Computed values

BaSiF6 (space group Fm-3m, cubic), (110)-oriented surface, 12.1 Å film
functional: DFT (PBEsol)
ionization potential: 7.5 eV

CaSn2Bi2 (space group R-3m, rhombohedral), (0001)-oriented surface, 8.9 Å film
functional: TM
ionization potential: 3.9 eV

CdHgSeTe (space group Pmc21), (010) surface, 7.7 Å film
functional: HISS
ionization potential: 5.7 eV

AlB5N6 (space group C2), (100) surface, 4.0 Å film
functional: DFT (PBEsol)
ionization potential: 6.5 eV

SrMoO4 (space group P21/c, monoclinic), (001)-oriented surface, 10.5 Å film
functional: HSE06 hybrid DFT
ionization potential: 8.4 eV

Tl2MnSnCl6 (space group R-3, rhombohedral), (11-20)-oriented surface, 14.8 Å film
functional: r2SCAN meta-GGA
remark: not the ground state
ionization potential: 5.8 eV

Ga3Al2P4Sb (space group Cm, monoclinic), (010)-oriented surface, 3.9 Å film
functional: HSE06 hybrid DFT
ionization potential: 6.0 eV

NaLiTe (space group Pnma), (010) surface, 9.1 Å film
functional: DFT (PBEsol)
ionization potential: 4.6 eV